YRe4Si2(001) surface in P4_2/mnm, tetragonal, 4.1 Å thick film; r²SCAN; E_vac − EF: 4.38 eV
CaMg2Cu4 in I4/mmm, neutral Ca vacancy, 28-atom cell; TASK; DOS near EF (about ±0.4 eV): 0.312 states/eV per atom
Ag3PTe4(100) surface in Pmn2_1, orthorhombic, 17.3 Å thick film; r²SCAN; EA: 3.95 eV
CsRbIrClBr5 in Imm2; PET-OMat-S (machine-learned potential); volume: 34.9 Å³ per atom